DFT results

Q: What does r2SCAN+rVV10 give for BrPbTeTl (space group Cmcm, orthorhombic)?
A: The formation energy is -0.71 eV/atom.

Q: What does r2SCAN+rVV10 give for BiO(IO3) (space group P21/c)?
A: The magnetic moment is 0.00 μ_B/atom.

Q: What does r2SCAN+rVV10 give for Cs$_{3}$O$_{8}$Ta (space group I$\bar{4}$2m, tetragonal)?
A: The magnetic moment is 0.00 μ_B/atom.

Task: estimate the HSE06+D3 result for AgI$_{2}$PoSb (space group R3m, rhombohedral).
Answer: calculated band-gap energy 0.86 eV

Q: What does r2SCAN+rVV10 give for BrGeI (space group Pnma, orthorhombic)?
A: The magnetic moment is 0.00 μ_B/atom.

Q: What does r2SCAN give for Ni$_{2}$Y$_{4}$Zn$_{3}$ (space group P2/m, monoclinic)?
A: The volume-normalized absorption cross-section of a small spherical particle in water, averaged over λ = 700–1350 nm is 6.2 μm² per μm³ and the volume-normalized absorption cross-section of a small spherical particle in water, averaged over λ = 400–700 nm is 20.8 μm² per μm³.

Task: estimate the r2SCAN result for MoNaNbO$_{6}$ (space group Pc, monoclinic).
Answer: calculated minimum direct band gap 2.62 eV

Task: estimate the r2SCAN+rVV10 result for NiSb$_{2}$Y$_{2}$ (space group P$\bar{4}$m2, tetragonal).
Answer: formation energy -1.14 eV/atom

Q: What does r2SCAN+rVV10 give for BiOBrCl2 (space group C2/m)?
A: The formation energy is -0.91 eV/atom.

Task: estimate the r2SCAN result for Cu$_{4}$Si$_{2}$Zr$_{3}$ (space group P$\bar{6}$2m, hexagonal).
Answer: hyperbolic window width ΔE 0.00 eV, chroma in the L*a*b* color space 1, color coordinate L* 78, CIELAB a* -1, b* value 0.00 and minimum plasma energy over polarizations 2.01 eV

Q: What does r2SCAN give for NaTaSi2O7·3H2O (space group P1)?
A: The density is 3.65 g cm⁻³, the energy above the convex hull of competing phases is 41 meV/atom and the energy of cohesion is 5.11 eV/atom.

Task: estimate the r2SCAN with independent particles and HSE06's gap, at long wavelengths result for F$_{8}$Hg$_{3}$MoO$_{2}$Ti (space group Pc, monoclinic).
Answer: IPA birefringence Δn(0) in the static limit 0.418 and long-wavelength refractive index (IPA) 2.00

Task: estimate the r2SCAN result for Al$_{5}$Au$_{4}$Zn$_{3}$ (space group P$\bar{4}$2m, tetragonal).
Answer: volume 18.1 A^3/atom

Q: What does r2SCAN give for BeCl$_{4}$CuK (space group I$\bar{4}$, tetragonal)?
A: The density is 2.49 g cm⁻³ and the energy above the convex hull of competing phases is 23 meV/atom.

Q: What does r2SCAN+rVV10 give for Bi$_{2}$PbS$_{4}$ (space group R$\bar{3}$m, rhombohedral)?
A: The magnetic moment is 0.00 μ_B/atom.

Task: estimate the r2SCAN+rVV10 result for Ba$_{2}$SeZn$_{3}$ (space group R$\bar{3}$m, rhombohedral).
Answer: density 4.99 g cm⁻³, energy above the convex hull of competing phases 122 meV/atom, energy of cohesion 2.87 eV/atom and DOS(E$_{F}$) 0.26 per eV per atom